Computed values

AgCuInGaSe4 (I-4, No. 82) / DFT (PBEsol) / V/N 24 Å³ per atom
TiRhCoTl (F-43m, No. 216) / r2SCAN meta-GGA / V/N 15 Å³ per atom